{"formula": "Na2MgSn", "sg": "P63/mmc", "case": "(10-10) surface, 8.7 Å film", "xc": "DFT (PBE)", "theoretical energy band gap [eV]": 0.00}
{"formula": "SnGeSi", "sg": "P3m1", "case": "In substituting for Ge (next to 1 Ge and 3 Sn), 1 in 8", "xc": "r2SCAN meta-GGA", "DOS within ~0.4 eV of EF [states/eV per atom]": 0.101}
{"formula": "β-AgMgSb", "case": "Se on the Sb site (Se_{Sb}), substituted fraction x = 1/8", "xc": "DFT (PBE)", "substitution energy [eV]": -0.88}
{"formula": "Y₂InGa₃N₆", "sg": "P31m, trigonal", "xc": "rev-vdW-DF2", "remark": "doubtful: it includes the strain energy of another functional's geometry", "energy of mixing ΔE_mix (reference states: InGaN₂ and YGaN₂, both in space group P3m1) [meV atom⁻¹]": 0.577}
{"formula": "HfGeO4", "sg": "I41/a", "xc": "DFT (PBEsol)", "theoretical lowest direct band-gap energy E_dir [eV]": 4.065}
{"formula": "fluorite-type Al₂Cu", "sg": "Fm3̄m, cubic", "case": "(110) surface plane, d_slab = 8.1 Å", "xc": "DFT (PBEsol)", "specific surface energy [J m⁻²]": 1.49}
{"formula": "ScInGa₂O₆", "sg": "Cm, monoclinic", "xc": "SevenNet-0 (machine-learned potential)", "compression modulus [GPa]": 132}
{"formula": "Hf₂Zr₃CN₄", "sg": "Cm, monoclinic", "case": "neutral Zr-site vacancy (V_{Zr}) (site 1 of 3), 30-atom cell, chemical potentials of the pure elements", "xc": "LAK", "remark": "doubtful: it includes the strain energy of another functional's geometry", "formation energy E_f [eV]": 4.51}
{"formula": "ordered Ge₀.₂₅Si₀.₇₅O₂", "sg": "P4̄, tetragonal", "xc": "SevenNet-0 (machine-learned potential)", "average volume per atom [Å³ per atom]": 15.8}
{"formula": "Al₂Cd", "case": "(100)-oriented slab, around 9 Å thick, {110} surface in the parent cubic setting, substitutional Sn on the outermost Cd sites", "xc": "DFT (PBE)", "remark": "doubtful", "DOS within ~0.2 eV of EF [states/eV per atom]": 0.518}
{"formula": "InGa₂AlO₆", "sg": "Cm, monoclinic", "case": "neutral O-site vacancy (V_{O}) (next to 1 Ga and 2 In), 30-atom cell, chemical potentials of the pure elements", "xc": "DFT (PBE)", "remark": "doubtful: it includes the strain energy of another functional's geometry", "formation energy E_f [eV]": 1.50}
{"formula": "Cs4AgAu3O4", "sg": "Fmm2", "case": "Co substituting for Au (site 1 of 2), 1 in 9", "xc": "DFT (PBEsol)", "substitution energy [eV]": 0.27}